Computed values

When GaAl6As6P (space group R3m) is calculated with MACE-MPA-0 (machine-learned potential), the ΔEf is -0.48 eV atom⁻¹.
When SrLaZnSbO6 (space group F-43m) is calculated with DFT (r2SCAN) (remark: doubtful: it includes the strain energy of another functional's geometry), the ΔEf is -2.50 eV atom⁻¹.